DFT results

[r2SCAN+rVV10] SiH3(NEt2) adsorbed on Si(100)-(2×1), with one Cl on each dimer atom, coverage 0.85 per nm², intact: shortest non-bonded adsorbate N to surface Cl distance = 3.16 Å
[r2SCAN+rVV10] SiMe3(NMe2) adsorbed on Si0.5Ge0.5(100)-(2×1), with one Cl on each dimer atom, molecular adsorbate, areal density 0.82 nm⁻² (remark: one random arrangement of the alloy): shortest non-bonded adsorbate N to surface Cl distance = 2.99 Å